Computed values

Formula & Case & Method & Remark & O K-edge XAS onset shift vs. the same atom in the defect-free structure [eV] & O K-edge XANES centroid shift (same atom, with defect minus without) [eV] \\
\hline
InGaZnO4 in the amorphous state & O atom (neighbours Ga at 1.80 Å (which has 4 O), Zn at 1.86 Å (4 O), Zn at 1.94 Å (4 O); 2.52 Å from the defect) at an O vacancy (charge +2; the missing O was bonded to 1 In, 1 Ga and 1 Zn; nearest metals In at 1.7 Å, Zn at 2.1 Å, Zn at 3.0 Å, Ga at 3.1 Å and Ga at 3.4 Å) & LAK with a full core hole on r2SCAN geometries & such values missed their lab check; a learned potential made the glass; includes a lasting rearrangement of the glass & -0.30 & 0.03 \\